Simulation summary

With r2SCAN+SOC, we obtain for τ-manganese aluminum ((110) biaxial strain, ε = -0.8%) a total magnetic moment per atom of 1.34 μ_B/atom.

Calculations on VMgO₃ (Cmcm, #63) with PBEsol+SOC yield a total magnetic moment per atom of 0.20 μ_B/atom.